CaCl2, sheet, +1.2% biaxial strain in its plane by r2SCAN meta-GGA => strain energy 0.917 meV/atom, mean normal membrane stress (tension positive) 0.380 N/m
ordered Sn₀.₃Si₀.₇ (R3m, #160), uniaxial [11-20] strain of +3%, laterally clamped by PET-OMAD-S (machine-learned potential) => strain energy 7.317 meV/atom, σ_uniaxial (tensile > 0) 3.204 GPa
Y2O3 (R-3c), -1.6% biaxial strain in the (11-20) plane by DFT (PBE) => strain energy 5.462 meV/atom, average in-plane normal stress (+ tensile, − compressive) -3.594 GPa
TlBiSe2 (R-3m), +1% biaxial strain in the (0001) plane by r2SCAN+rVV10 => strain energy 1.175 meV/atom, average in-plane normal stress (+ tensile, − compressive) 0.658 GPa
intermetallic MnFe₂ (Cmme, #67), biaxial ε∥ = +0.8%, (100) plane by MEAM (force field) => strain energy 0.904 meV/atom, average in-plane normal stress (+ tensile, − compressive) 1.503 GPa
ordered Ga₀.₅Al₀.₅N (Pmn2₁, #31), -1.2% [100] uniaxial strain by PET-OMat-S (machine-learned potential) => strain energy 1.632 meV/atom, σ_uniaxial (tensile > 0) -3.868 GPa
AsMg₃P (Pmm2, #25), biaxial ε∥ = +3%, (001) plane by PET-OMat-S (machine-learned potential) => strain energy 13.59 meV/atom, average in-plane normal stress (+ tensile, − compressive) 2.983 GPa
L11 CuPt, -2% [0001] uniaxial strain by MEAM (force field) => strain energy 2.347 meV/atom, σ_uniaxial (tensile > 0) -2.722 GPa
indium gallium aluminum nitride In₃Ga₂AlN₆ (Cm, #8), under +1.2% shear between [001] and [010] by GFN1-xTB (tight binding) => strain energy 0.235 meV/atom, τ 0.424 GPa
LaAl2Ge2 (P-3m1), -0.75% biaxial strain in the (0001) plane by PET-MAD-S 1.6 (machine-learned potential) => strain energy 0.860 meV/atom, average in-plane normal stress (+ tensile, − compressive) -0.846 GPa
AsIn₃Sb₂ (I-4m2, #119), biaxial ε∥ = -0.75%, (100) plane by MACE-MPA-0 (machine-learned potential) => strain energy 0.958 meV/atom, average in-plane normal stress (+ tensile, − compressive) -0.601 GPa
ilmenite-type LiAsO3 (R-3), +1.6% biaxial strain in the (0001) plane by DFT (PBEsol) => strain energy 5.692 meV/atom, average in-plane normal stress (+ tensile, − compressive) 6.259 GPa
CsH₄LiO₅S (Cm, #8), +3% biaxial (001) strain at constant perpendicular cell length by PET-OMat-S+D3(BJ) (machine-learned potential) => strain energy 5.558 meV/atom, average in-plane normal stress (+ tensile, − compressive) 1.697 GPa
TiF2Br2 (Cmmm), +1% biaxial strain in the (010) plane by PBE+D3(BJ) => strain energy 1.632 meV/atom, average in-plane normal stress (+ tensile, − compressive) 1.430 GPa
tetragonal As₂BaNi₂ (I4/mmm, #139), +2% [001] uniaxial strain by r2SCAN meta-GGA (remark: doubtful: it includes the strain energy of another functional's geometry) => strain energy -0.155 meV/atom
intermetallic Fe₄Co₃Ni (Pmm2, #25), biaxial ε∥ = +2%, (010) plane by EAM (force field) => strain energy 7.920 meV/atom, average in-plane normal stress (+ tensile, − compressive) 5.288 GPa
ordered Mg₀.₅Cd₀.₅SnO₃ (R3, #146), +2% biaxial (0001) strain at constant perpendicular cell length by SevenNet-l3i5 (machine-learned potential) => strain energy 11.33 meV/atom, average in-plane normal stress (+ tensile, − compressive) 6.868 GPa
titanium diselenide (TiSe₂), 2D form, +1% equibiaxial in-plane strain by PET-OMat-S (machine-learned potential) => strain energy 1.516 meV/atom, mean normal membrane stress (tension positive) 0.671 N/m
scandium tantalate (ScTaO₄) (P-1, #2), uniaxial [100] strain of +1.5%, laterally clamped by SevenNet-l3i5 (machine-learned potential) => strain energy 2.295 meV/atom, σ_uniaxial (tensile > 0) 4.339 GPa
NiAs-type PtSb, biaxial ε∥ = +2%, (11-20) plane by PET-OMAD-S (machine-learned potential) => strain energy 8.431 meV/atom, average in-plane normal stress (+ tensile, − compressive) 3.221 GPa
vanadium chromium chloride VCrCl₆, 2D form, in-plane uniaxial ε = +1%, ⊥ shortest lattice translation, other dimensions kept constant by DFT (PBE) (remark: doubtful: the cells may differ in a second way, such as a distortion that only some of them made, so their differences needn't come from the stated change) => strain energy -3.905 meV/atom, σ2D (uniaxial, tensile positive) 0.149 N/m
bismuth iridium niobium sulfide BiIr₂NbS₈ (Pmn2₁, #31), biaxial ε∥ = -2%, (001) plane by r2SCAN+D3(BJ) => strain energy 10.89 meV/atom, average in-plane normal stress (+ tensile, − compressive) -4.343 GPa
yttrium scandate (YScO₃) (P6₃/mmc, #194), -0.8% [1-100] uniaxial strain by MACE-MPA-0 (machine-learned potential) => strain energy 0.411 meV/atom, σ_uniaxial (tensile > 0) -1.182 GPa
LaSb5O12 (R-3m), +2.4% biaxial strain in the (0001) plane by PW91 => strain energy 10.87 meV/atom, average in-plane normal stress (+ tensile, − compressive) 4.982 GPa